[r2SCAN] KLa₁₂Sn₂VO₂₄ in R3: theoretical density = 5.67 g/cc, energy relative to competing phases = 115 meV per atom, cohesive energy = 6.41 eV atom⁻¹
[HSE06] Na2DyReO6 in P21/c (remark: 4f levels left out): calculated VBM–CBM gap = 3.14 eV
[r2SCAN] Sr₂Sc₇Hf₂In₃C₃O₂ in P4mm: theoretical density = 5.64 g/cc, energy relative to competing phases = 84 meV per atom, cohesive energy = 5.44 eV atom⁻¹, Fermi-level density of states = 0.14 per eV per atom
[HSE06] SrLa2TeO7 in Cmcm: mean atomic volume = 15.3 Å3/atom
[r2SCAN] PdIn₁₄Ge₆S₂₈ in P-1, (010) facet (remark: perhaps lowered by a distortion): surface energy = 0.29 J m-2
[r2SCAN] Na3TaO4 in C2/m: formation energy from the elements = -2.52 eV atom⁻¹
[r2SCAN+rVV10] CaMg₂Mn₂(CN₂)₅ in P-1: minimum energy spacing between the highest and second-highest valence bands near the band edge = 0.33 eV, effective hole mass m_h* along the direction of smallest mass = 0.75 m_e, splitting between the spin-up and spin-down valence band maxima = 0.00 eV, separation ΔE between the top valence band and the next lower band at the hole band edge = 0.54 eV
[r2SCAN+rVV10] ZnV₂Si₂₁O₄₈ in C2: mean atomic volume = 12.6 Å3/atom
[r2SCAN+rVV10] Pd₃Cu₂Au₄Sn in Cmmm, (010) facet: surface energy = 1.25 J m-2
[r2SCAN] AcSBr in R-3m: bulk modulus B_0 = 37 GPa
[r2SCAN] KBiO3 in P-31c: net spin moment = 0.00 μB per atom
[r2SCAN] Eu6ClF13 in P21/c: formation energy from the elements = -4.12 eV atom⁻¹
[r2SCAN] Li₂YGe₂ in I4/mmm: G = 43 GPa, Young's modulus = 103 GPa
[r2SCAN] Pb₄ZnBeSi₄O₁₄ in P-4, (001) facet: H₂O adsorption energy = -0.64 eV
[r2SCAN+rVV10] Na2Ta3Ru8In2Sn5 in P4/mmm: mean atomic volume = 17.8 Å3/atom
[HSE06] CeAl₃₁N₃₂ in P-43m: bandgap calculated with spin–orbit coupling (SOC) = 1.91 eV
[PBEsol] LaCdTiNbO7 in Imma, (112) surface: surface energy = 1.12 J m-2
[r2SCAN+U+rVV10] Cu5O5N in P-1: bulk modulus B_0 = 64 GPa
[PBEsol] Ba₂Nb₂O₇ in Cmc2₁, (010) facet: surface energy = 0.29 J m-2
[r2SCAN+rVV10] TiSi₉C₁₀ in P-4m2: G = 147 GPa, Young's modulus = 360 GPa
[r2SCAN] K₃PtO₄ in C2/m, (110) facet (remark: perhaps lowered by a distortion): surface energy = 0.24 J m-2
[B3LYP] Sn12Ge12O47S in Amm2: formation energy from the elements = -1.54 eV atom⁻¹
[r2SCAN] Ni₅Ge₂ in Cmmm: mean atomic volume = 11.2 Å3/atom
[r2SCAN+U] Cd2V2O7 in Fd-3m: bulk modulus B_0 = 196 GPa
[r2SCAN] K₃Co₂TaN₄ in P-1: formation energy from the elements = -0.44 eV atom⁻¹
[r2SCAN] LaCo₂Al₉ in P6/mmm, (10-11) facet, no spin: surface energy = 1.41 J m-2
[r2SCAN] γ-CuI in F-43m: theoretical density = 5.79 g/cc, cohesive energy = 2.77 eV atom⁻¹ [experiment: density = 5.63 g/cm³ (marshite), cohesive energy = 123 kcal/mol (four-coordinate structure)]
[r2SCAN+rVV10] HgGaF₅ in C2/c: mean atomic volume = 13.4 Å3/atom
[r2SCAN+rVV10] CuAl5Te8 in C2: mean atomic volume = 30.2 Å3/atom
[HSE06] Cu₂BeGeSe₄ in I-4: calculated E_g^dir = 1.44 eV, bandgap calculated with spin–orbit coupling (SOC) = 1.30 eV
[r2SCAN] KRh₃O₆ in Cmcm (remark: the magnetic order is undecided): net spin moment = 0.07 μB per atom
[r2SCAN] Mg3Ti4Co4Cu3Sb7 in R3: formation energy from the elements = -0.43 eV atom⁻¹